DFT results

La2CdO4 (#12) | r2SCAN | electrons per atom (filled shells, O 2p) 4.9 | band centre from the valence band top (filled shells, O 2p) -1.30 eV
PtSbP (#198) | r2SCAN | electrons per atom (filled shells, Pt 5d) 8.8 | band centre from the valence band top (filled shells, Pt 5d) -4.36 eV | electrons per atom (filled shells, Sb 5s) 1.7 | band centre from the valence band top (filled shells, Sb 5s) -9.55 eV | electrons per atom (filled shells, Sb 5p) 3.1 | band centre from the valence band top (filled shells, Sb 5p) -3.79 eV
La5Ga3 (#140) | r2SCAN | electrons per atom (filled shells, La 5d) 2.1 | band centre from the Fermi level (filled shells, La 5d) -1.35 eV | electrons per atom (filled shells, La 4f) 0.1 | band centre from the Fermi level (filled shells, La 4f) -0.84 eV | electrons per atom (filled shells, Ga 4s) 1.2 | band centre from the Fermi level (filled shells, Ga 4s) -5.82 eV
BaMnGeS4 (#43) | r2SCAN+rVV10 | electrons per atom (filled shells, Ge 4p) 2.2 | electrons per atom (filled shells, S 3p) 4.9 | band centre from the valence band top (filled shells, S 3p) -2.34 eV